Simulation summary

Cs4ZnP2 (R-3m, rhombohedral); r2SCAN+rVV10; total magnetic moment per atom 0.00 Bohr magnetons per atom
Ca2MgTl3 (P4/mmm, tetragonal); r²SCAN; total magnetic moment per atom 0.00 Bohr magnetons per atom